Computed values

When aluminum antimonide (+3% uniaxial strain along [001], other dimensions held) is calculated with PET-OMat-S (machine-learned potential), the energy relative to the unstrained cell is 6.310 meV/atom and the uniaxial stress, positive in tension is 2.170 GPa.
We ran BLYP on AlB2N2P (P3m1) (-3% biaxial strain in the (0001) plane, other dimensions held) and found that its energy relative to the unstrained cell is 26.90 meV/atom and its mean in-plane stress, positive in tension is -15.16 GPa.